Simulation summary

Within r2SCAN+rVV10, Sn$_2$GeAs$_4$ (P1, no. 1) is found to have a net spin moment of 0.00 Bohr magnetons per atom.
Within r2SCAN meta-GGA, CaZrO (R3m, no. 160) is found to have a net spin moment of 0.00 Bohr magnetons per atom.
Ti4OsCu (Cmmm) was studied in HSE06+D3, where its net spin moment equals 0.00 Bohr magnetons per atom.
divanadium carbide (P$\bar{3}$m1, no. 164) was studied in r2SCAN meta-GGA, where its net spin moment equals 0.00 Bohr magnetons per atom.
ordered ZnZr$_{0.5}$Ti$_{0.5}$Te$_3$ (Pmn2$_1$, no. 31) was studied in r2SCAN+rVV10, where its net spin moment equals 0.00 Bohr magnetons per atom.
BaSn$_2$AsN (P2$_1$/c, no. 14) was studied in r2SCAN meta-GGA, where its net spin moment equals 0.00 Bohr magnetons per atom.
Fe$_3$CoB$_3$ (I4$_1$/amd, no. 141) was studied in r2SCAN meta-GGA (remark: the magnetic order is undecided), where its net spin moment equals 1.03 Bohr magnetons per atom.
Within r2SCAN meta-GGA, HfV$_2$C (I4/mmm, no. 139) is found to have a net spin moment of 0.00 Bohr magnetons per atom.
Within r2SCAN+U, ZnMn4O5 (I4/m) is found to have a net spin moment of 0.00 Bohr magnetons per atom.
Na$_4$Mg$_4$Pb$_3$ (I4/mmm, no. 139) was studied in r2SCAN meta-GGA, where its net spin moment equals 0.00 Bohr magnetons per atom.
Mo3N4 (P-3m1) was studied in r2SCAN meta-GGA, where its net spin moment equals 0.00 Bohr magnetons per atom.
Ga$_2$SiTe$_5$ (P$\bar{3}$m1, no. 164) was studied in r2SCAN+rVV10, where its net spin moment equals 0.00 Bohr magnetons per atom.
Within r2SCAN meta-GGA, Sr$_3$RuSb$_3$ (P3m1, no. 156) is found to have a net spin moment of 0.02 Bohr magnetons per atom.
LiGeTe$_2$ (P2/m, no. 10) was studied in r2SCAN+rVV10, where its net spin moment equals 0.00 Bohr magnetons per atom.
Within r2SCAN+U, ScTiRuO6 (Pmn21) is found to have a net spin moment of 0.00 Bohr magnetons per atom.
Within r2SCAN+rVV10, In$_2$AlAsP$_2$ (P2, no. 3) is found to have a net spin moment of 0.00 Bohr magnetons per atom.
CoPdGe (Pnma) was studied in r2SCAN meta-GGA, where its net spin moment equals 0.27 Bohr magnetons per atom.
SrO2 (P1) was studied in r2SCAN meta-GGA, where its net spin moment equals 0.00 Bohr magnetons per atom.
Within GGA-PBEsol, Mo$_2$MnGa (Fm$\bar{3}$m, no. 225) is found to have a net spin moment of 0.00 Bohr magnetons per atom.
Fe$_3$GaO$_6$ (R3, no. 146) was studied in HSE06 hybrid DFT, where its net spin moment equals 0.50 Bohr magnetons per atom.
Within r2SCAN meta-GGA, In$_2$Sn$_3$Si$_2$ (Cmc2$_1$, no. 36) is found to have a net spin moment of 0.00 Bohr magnetons per atom.
Within r2SCAN+rVV10, MgZr$_2$O$_5$ (P2$_1$/c, no. 14) is found to have a net spin moment of 0.00 Bohr magnetons per atom.
Within r2SCAN+rVV10, MgRu$_3$Sb$_3$ (Ia$\bar{3}$d, no. 230) is found to have a net spin moment of 0.00 Bohr magnetons per atom.
Cu$_2$HfO$_5$ (P1, no. 1) was studied in r2SCAN meta-GGA (remark: the magnetic order is undecided), where its net spin moment equals 0.06 Bohr magnetons per atom.